First-principles data

| crystal | space group | functional | plasma frequency [eV] | rms Fermi velocity [×10⁵ m/s] | resistivity times mean free path [×10⁻¹⁶ Ω m²] | lowest plasma frequency [eV] | highest plasma frequency [eV] | resistivity times mean free path along best axis [×10⁻¹⁶ Ω m²] |
|---|---|---|---|---|---|---|---|---|
| SnBi2As3 | I4/mmm | r2SCAN+rVV10 | 5.91 | 9.26 | 14.2 | 5.69 | 6.34 | 12.0 |